crystal & symmetry & case & theory & remark & result \\
\hline
In$_{3}$Ga$_{3}$SeTe$_{5}$ & Cm, no. 8 & point defect $\mathrm{Hg_{Ga}}$ (site 2 of 3), 1 out of 9 & r2SCAN+D3(BJ) & - & energy of substitution 1.11 eV \\
Ga$_{6}$Al$_{9}$As$_{2}$P$_{10}$Sb$_{3}$ & P1, no. 1 & far configuration & r2SCAN50 & - & computed width of the largest electronic gap close to E$_{F}$ 3.446 eV; computed E$_{LUMO}$ − E$_{HOMO}$ 3.446 eV \\
Zr$_{2}$VNi$_{3}$ & R$\bar{3}$m, no. 166 & neutral point defect $\mathrm{Ni_{V}}$, 24-atom supercell & LDA & - & near-Fermi-level density of states (DOS, window half-width ≈ 0.4 eV) 1.182 states/eV per atom \\
Hf$_{6}$GaSb$_{2}$ & P$\bar{6}$2m, no. 189 & - & optB86b-vdW & doubtful: it includes the strain energy of another functional's geometry & E$_{f}$ -0.50 eV per atom \\
Fr$_{2}$TaOCl$_{5}$ & I4mm, no. 107 & - & HSE06 & - & computed E$_{g}$^dir 4.255 eV; reciprocal of the direction-averaged inverse hole effective mass 2.366 mₑ \\
NbMo$_{3}$As$_{6}$ & Cm, no. 8 & neutral point defect $\mathrm{Nb_{Mo}}$ (next to 6 As, 3 Mo and 2 Nb), 30-atom simulation cell, with respect to the elemental phases & MACE-MPA-0 (machine-learned potential) & - & energy of formation -0.42 eV \\
MgLa2Ir3Ge4 & P-4m2 & Cd substituting for Mg, 1 in 4 & AM05 & doubtful: it includes the strain energy of another functional's geometry & energy of substitution 0.47 eV \\
K$_{2}$CdSn & Cmcm, no. 63 & - & r2SCAN & - & lattice parameter a 10.93 angstrom; length of lattice vector b 8.596 angstrom; length of lattice vector c 6.442 angstrom \\
W$_{2}$Al$_{5}$ & P4/mbm, no. 127 & (100) facet, slab thickness = 4.6 Å & r2SCAN & - & workfunction 4.44 eV \\
CaMgIn & Pnma, no. 62 & (001) facet, slab thickness = 8.7 Å & HSE06 & - & workfunction 3.15 eV \\
NbMo$_{3}$ & P4/mmm, no. 123 & neutral point defect $\mathrm{V_{Nb}}$, 32-atom supercell & r2SCAN+SOC & - & near-Fermi-level density of states (DOS, window half-width ≈ 0.4 eV) 0.651 states/eV per atom \\
CsCuCdSe$_{2}$ & Cmme, no. 67 & - & HSE06 & - & mean atomic volume 30.9 A^3/atom \\
CaYSc2Se4 & P2/m & Zr substituting for Ca, 1 in 4 & HSE06 & - & near-Fermi-level density of states (DOS, window half-width ≈ 0.4 eV) 0.395 states/eV per atom \\
YAsSe & Pnma & (010) surface, 9.6 Å film & HSE06 & - & computed band gap E$_{g}$ 0.00 eV \\
LiBaAlF$_{6}$ & P312, no. 149 & - & LDA & doubtful & reciprocal of the direction-averaged inverse hole effective mass 3.161 mₑ \\
In6N5As & Cm & neutral In vacancy (site 3 of 4), 36-atom cell & PBEsol & - & computed E$_{LUMO}$ − E$_{HOMO}$ 0.000 eV \\
Co$_{6}$Pd & I4/mmm, no. 139 & - & PET-OMat-S (machine-learned potential) & - & bulk elastic modulus 155 GPa \\
Pd$_{3}$Se$_{4}$ & R$\bar{3}$m, no. 166 & neutral point defect $\mathrm{V_{Se}}$ (site 1 of 2), 28-atom supercell, Pd-rich conditions & HSE06 & doubtful: it includes the strain energy of another functional's geometry & energy of formation 0.77 eV \\
SnPt$_{4}$Se$_{10}$ & P$\bar{3}$m1, no. 164 & - & rVV10 & - & E$_{f}$ -0.34 eV per atom \\
Co$_{3}$PtAl$_{4}$ & Im$\bar{3}$m, no. 229 & - & LDA & doubtful: it includes the strain energy of another functional's geometry & ΔH$_{mix}$ relative to CoAl (Pm$\bar{3}$m) and PtAl (Pm$\bar{3}$m) 51.02 meV/atom \\
Ta$_{3}$Mo$_{2}$Rh & - & (010) slab, approx. thickness: 13 Å, orientation: {110} (parent cubic basis) & PBEsol & - & lattice parameter a 3.208 angstrom; length of lattice vector b 4.483 angstrom; average nearest-neighbor distance 2.700 angstrom; height difference Δz between the highest and lowest atoms 11.04 angstrom \\
MnFe$_{3}$ & P4/mmm, no. 123 & (110) facet, slab thickness = 7.8 Å & WC & - & near-Fermi-level density of states (DOS, window half-width ≈ 0.2 eV) 1.184 states/eV per atom; near-E$_{F}$ spin polarization 18.27 %; maximum atom-resolved spin moment 2.432 Bohr magnetons \\
Nb$_{5}$Pd$_{2}$ & I4/mmm, no. 139 & (100) facet, slab thickness = 4.9 Å & HSE06 & - & workfunction 3.71 eV \\
La$_{2}$PtGa & P2$_{1}$/m, no. 11 & (010) facet, slab thickness = 10.8 Å & SG4 & - & workfunction 2.97 eV \\
Ag$_{8}$Sn$_{3}$ & C2/m, no. 12 & (100) facet, slab thickness = 9.1 Å & HISS & doubtful & near-Fermi-level density of states (DOS, window half-width ≈ 0.2 eV) 0.287 states/eV per atom \\
V$_{3}$GaO$_{8}$ & Cm, no. 8 & point defect $\mathrm{Ti_{V}}$ (site 1 of 3), Ti doping level: 11.1% & PBE0 & doubtful: the cells may differ in a second way, such as a distortion that only some of them made, so their differences needn't come from the stated change & computed width of the largest electronic gap close to E$_{F}$ 2.392 eV; computed E$_{LUMO}$ − E$_{HOMO}$ 2.392 eV \\
Zr$_{3}$TaSe$_{7}$Te & Cm, no. 8 & free-standing 2D crystal, 2-layer & r2SCAN+D3(BJ) & - & cleavage energy 0.39 J m-2 \\
Sn$_{2}$HgS$_{3}$ & I4/mmm, no. 139 & (100) facet, slab thickness = 5.9 Å & r2SCAN & - & average nearest-neighbor distance 2.710 angstrom; slab thickness d between the centres of the outermost atoms 3.985 angstrom; shortest interatomic distance 2.661 angstrom \\
HgAsP & - & (11$\bar{2}$0) slab, around 9 Å in thickness, indices relative to the ordered structure's axes, outermost P exchanged for N & r2SCAN & - & computed E$_{g}$^dir 0.398 eV \\
Ca$_{3}$Mg$_{2}$Cu$_{2}$P$_{4}$ & P$\bar{3}$m1, no. 164 & neutral point defect $\mathrm{V_{Cu}}$, 33-atom simulation cell, with respect to the elemental phases & PBEsol & - & energy of formation 0.62 eV \\
Sr$_{3}$SiO$_{5}$ & P4/ncc, no. 130 & point defect $\mathrm{Ca_{Sr}}$ (6-fold site), 1 out of 12 & PBEsol & - & energy of substitution -0.18 eV \\
Mo$_{2}$Ga$_{2}$C & P6$_{3}$/mmc, no. 194 & - & LDA & - & E$_{f}$ -0.22 eV per atom \\